Simulation summary

Crystal	System	Method	Remark	Energy relative to rutile [meV per formula unit]
anatase TiO2 supercell of 8 formula units with 2 Y substituting for Ti and 2 Cl for O	most stable configuration found, fully relaxed cell	HSE06 on r2SCAN+rVV10 geometries	the same calculation in r2SCAN+rVV10 missed its lab check; functionals give different forms of the anatase cell; these methods wrongly put other TiO2 phases below rutile	-40.0
TiO2:Er (α-PbO2 structure, 2 Er_Ti and 1 V_O in the 16-f.u. cell)	most stable configuration found, fully relaxed cell	DFT (PBEsol)	the same calculation in r2SCAN+rVV10 missed its lab check; the rutile cell can't hold a distortion that may lower it; the α-PbO2-type cell is partly reconstructed; these methods wrongly put other TiO2 phases below rutile; the α-PbO2-type cell's phonons weren't tested	-34.1